Simulation summary

1. Ni3Te2 (P21/m, #11), +1% biaxial strain in the (001) plane: PBEsol density of states within about 0.2 eV of the Fermi level 0.826 states/eV per atom, energy relative to the unstrained cell 1.553 meV/atom, mean in-plane stress, positive in tension 1.597 GPa
2. 1H-CaAlSi (P-6m2), +1% biaxial strain in the (0001) plane: PBE density of states within about 0.2 eV of the Fermi level 0.347 states/eV per atom, mean Fermi velocity 6.555 10⁵ m/s, energy relative to the unstrained cell 2.592 meV/atom, mean in-plane stress, positive in tension 1.892 GPa
3. AsBiGeHg (R3m, #160), on the lattice of HgGeSbBi: PBE density of states within about 0.2 eV of the Fermi level 0.573 states/eV per atom, mean Fermi velocity 3.273 10⁵ m/s
4. B2 RuTa (Pm-3m, #221): LDA density of states within about 0.2 eV of the Fermi level 1.428 states/eV per atom, mean Fermi velocity 3.470 10⁵ m/s